DFT results

cubic Rh2CuAl (#225) | GGA-PBEsol | density of states N(E) averaged over approximately E_F ± 0.2 eV: 0.985 states/eV per atom | average v_F: 3.482 10⁵ m/s
rhombohedral In2NAs (#160) | HSE | density of states N(E) averaged over approximately E_F ± 0.2 eV: 0.135 states/eV per atom
orthorhombic Ca2AuZn2 (#71) | GGA-PBEsol | cell volume per atom: 22 Å^3/atom
D022 TaPd3, uniaxially strained by +2.4% along [100] | r²SCAN | density of states N(E) averaged over approximately E_F ± 0.2 eV: 0.347 states/eV per atom | average v_F: 5.509 10⁵ m/s | ΔE vs. the undeformed cell: 4.261 meV/atom | tension-positive uniaxial stress: 3.725 GPa
orthorhombic K2Pd3Te4 (#69) | r²SCAN | average electron effective mass: 0.43 m_0
orthorhombic TlIn4Br5 (#71) | r²SCAN (remark: doubtful) | average electron effective mass: 0.29 m_0
CaSeS (Cmcm) | vdW-DF3-opt1 | density of states N(E) averaged over approximately E_F ± 0.2 eV: 0.059 states/eV per atom
tetragonal BaPbMo2O8 (#82) | GGA-PBEsol | average electron effective mass: 1.29 m_0
InAlPAs (Pmm2), -1.5% uniaxial strain along [001] | r2SCAN+D3(BJ) | calculated minimum direct energy gap: 1.380 eV
ZrMoS3Te (P3m1) | HSE06+D3(BJ) | density of states N(E) averaged over approximately E_F ± 0.2 eV: 0.205 states/eV per atom | degree of spin polarisation around E_F: 37.23 % | Hill shear modulus: 23.24 GPa | polycrystalline Young's modulus (Hill): 62.17 GPa | second-order elastic constant C11: 134.9 GPa | second-order elastic constant C12: 101.1 GPa
Sc2HfCu (P4/mmm) | r²SCAN | a: 3.165 Å | lattice constant c: 8.022 Å | mass per unit volume: 6.861 g/cc | average nearest-neighbor distance: 2.902 Å
tetragonal TaNi2B2 (#139) | SevenNet-l3i5 (machine-learned potential) | second-order elastic constant C44: 110.7 GPa | Poisson's ratio (Voigt–Reuss–Hill average): 0.329 | isotropic aggregate V_P: 6.052 km s⁻¹ | v_t (polycrystal): 3.053 km s⁻¹ | θ_D from elastic constants: 476.4 K